First-principles data

| Formula | Space group | Case | Functional | Remark | Surface energy per unit area [J/m2] |
|---|---|---|---|---|---|
| Ga<sub>7</sub>Be<sub>3</sub>Pt<sub>2</sub>Ir<sub>8</sub> | P4mm, tetragonal | (100) surface plane | r²SCAN | - | 1.58 |
| Al12C5S8 | I-4 | (110) surface, another cut | r2SCAN+rVV10 | - | 1.58 |
| fluorite-type In<sub>2</sub>Au | - | (331) surface plane | r²SCAN | - | 0.67 |
| Y6Pt7Ag | R-3 | (14-50) surface | r²SCAN | - | 1.16 |
| BiLu<sub>2</sub>O<sub>3</sub>Cl<sub>3</sub> | P2<sub>1</sub>/m, monoclinic | (001) surface plane | r²SCAN | - | 0.04 |
| TaZr<sub>3</sub>Hf<sub>2</sub>C<sub>3</sub>N<sub>3</sub> | P2/m, monoclinic | (001) surface plane | PBEsol | - | 1.69 |
| γ-magnesium orthosilicate | - | (310) surface plane | r2SCAN+rVV10 | - | 2.04 |
| Be<sub>4</sub>Ba<sub>4</sub>Ge<sub>19</sub> | I-43m, cubic | (111) surface plane | r²SCAN | may be polar | 0.96 |
| Sc11Mg4Hf5As20 | I4/m | (001) surface | r²SCAN | - | 0.72 |
| Y<sub>2</sub>SrGe<sub>4</sub>O<sub>12</sub> | P4/nbm, tetragonal | (100) surface plane | r²SCAN | may be polar | 1.28 |
| Ta<sub>2</sub>Hf<sub>3</sub>Si<sub>3</sub>N | P6<sub>3</sub>/mcm, hexagonal | (11-20) surface plane | r²SCAN | - | 2.36 |
| SnICl | Pca2<sub>1</sub>, orthorhombic | (120) surface plane | r2SCAN+rVV10 | - | 0.17 |